Computed values

According to TM, the (112̄0) surface plane of rhombohedral InGa₂AlO₆ [No. 148] (10.3 Å film) has an electron affinity of 5.00 eV.
At the r²SCAN level, the (010) surface plane of monoclinic Ba₂HgO₂Br₂ [No. 12] (4.2 Å film) shows an electron affinity of 2.14 eV.
At the r²SCAN+SOC level, the (010) surface of Li2TlCl3 [Immm] (7.7 Å film) shows an electron affinity of 3.20 eV.
According to r²SCAN+D3(BJ), the (001) surface plane of LiInSi₂O₆ clinopyroxene (7.6 Å film) has an electron affinity of 3.99 eV.
At the HSE06 level, the (100) surface plane of tetragonal NaAg₂AsO₄ [No. 121] (12.3 Å film) shows an electron affinity of 4.79 eV.
According to HSE06, a thin film exposing the (112̄0) face of KScSe₂ (about 14 Å thick (on the ordered crystal's own axes)) has an electron affinity of 2.52 eV.
At the HSE06 level, the (001) surface plane of cubic CaMnF₆ [No. 225] (8.1 Å film) shows an electron affinity of 5.75 eV.
At the HSE06 level, the (100) surface of RaCd2P2 [I4/mmm] (8.5 Å film) shows an electron affinity of 3.32 eV.
According to BLYP, the (101) surface plane of tetragonal cadmium telluride [No. 136] (11.9 Å film) has an electron affinity of 3.75 eV. As measured, CdTe (zinc blende, F-43m) has an electron affinity of 4.28 eV (300 K).
According to r²SCAN, the (010) surface plane of monoclinic BaAsF [No. 12] (6.7 Å film) has an electron affinity of 1.99 eV.
According to r²SCAN+D3(BJ), the (010) surface plane of monoclinic YHOSe [No. 11] (11.8 Å film) has an electron affinity of 2.28 eV.
At the PBEsol level, the (001) surface of tetragonal YNbO4 [I41/a] (8.2 Å film) shows an electron affinity of 3.56 eV.
According to r²SCAN, the (100) surface plane of monoclinic potassium cyanamide [No. 12] (8.1 Å film) has an electron affinity of 0.89 eV.
At the HSE06 level, a thin film exposing the (010) face of manganese orthogermanate (about 14 Å thick, with Mg for the outermost Mn) (remark: doubtful) shows an electron affinity of 3.18 eV.
At the r²SCAN level, the (100) surface plane of tetragonal Zn₅S₄Te [No. 82] (4.3 Å film) shows an electron affinity of 3.75 eV.
At the r²SCAN+D3(BJ)-ATM+SOC level, the (110) surface plane of orthorhombic BiAsSe [No. 62] (8.7 Å film) shows an electron affinity of 4.10 eV.